Calculated properties

Q: What does HSE give for the Fe-Al compound Fe5Al3 [Im-3m] (ε_biax = +1% in the (001) plane)?
A: The density of states N(E) averaged over approximately EF ± 0.2 eV is 0.232 states/eV per atom, the spin polarisation in the vicinity of the Fermi level is -0.49 % and the largest local magnetic moment (spin contribution) is 3.030 Bohr magnetons.

Task: estimate the r²SCAN result for pyrochlore Sc2Si2O7 [Fd-3m] (+2.25% shear strain between [001] and [110]) (remark: doubtful).
Answer: hole conductivity effective mass (directional harmonic mean) 1.405 m0